Calculated properties

rock-salt NaCl (Fm-3m); r²SCAN+rVV10; K0: 29 GPa [experimental value: bulk modulus 25 GPa (rocksalt, adiabatic)]
MnFeGe (P-3m1), (01-12) surface; r2SCAN; work function φ: 4.4 eV
Ti3Zn2Ga (P4/mmm); r2SCAN (remark: the magnetic order is undecided); maximum magnetic moment on an individual atom: 0.73 Bohr magnetons; magnetisation μ0M: 0.00 T; absolute value of the spin polarization at EF: 0.00 %; energy gain of the FM state over the most stable alternative spin configuration: -4 meV per magnetic atom
Hf2ZrN4 (Cmcm); HSE06; average volume per atom: 12 Å3/atom